PBE0-D3(BJ) predicts that gaseous Mo(PF3)4 has a shortest centre–ligand Mo–P bond length of 2.216 Å, a maximum Mo-P distance between the central atom and its ligands of 2.345 Å, a partial charge on the central Mo from IAO population analysis of -0.43 e and a q_Bader(Mo), central atom of 0.60 e.